r2SCAN gives the (111) surface of cubic Rh₂CuGa (Fm3̄m, no. 225) (outermost layer half a plane of Rh, subsurface Cu) a WF of 4.6 eV.
r2SCAN gives the (001) surface of tetragonal Ba₃Sc₂Cr₂As₂O₅ (I4/mmm, no. 139) (outermost layer half a plane of Ba, subsurface As) a WF of 1.4 eV.
r2SCAN+rVV10 gives the (101) surface of tetragonal AgIn₃As₂Te₂ (P4̄m2, no. 115) (outermost layer Te, subsurface In and Te) a WF of 5.2 eV.
r2SCAN predicts that the (0001) surface of trigonal Mg₃Ta₆O₁₁ (P3̄m1, no. 164) (outermost layer half a plane of Mg, subsurface Mg and 3 O) has a WF of 3.3 eV.
r2SCAN predicts that the (101) surface of tetragonal HfZrMnRh (P4mm, no. 99) (outermost layer Hf, subsurface Rh) has a WF of 3.6 eV.
r2SCAN predicts that the (100) surface of tetragonal LaPt₂ZnSi (P4/nmm, no. 129) (outermost layer LaPt₂ZnSi, subsurface LaPt₂ZnSi) has a WF of 3.6 eV.
r2SCAN predicts that the (0001) surface of VMoC (P3m1) (ending in Mo over C) has a WF of 4.7 eV.
r2SCAN gives the (121) surface of FeNi4 (I4/m) (ending in FeNi4 over FeNi4) a WF of 5.0 eV. Measurements on FeNi4 (Fm-3m) find a work function of 5 eV.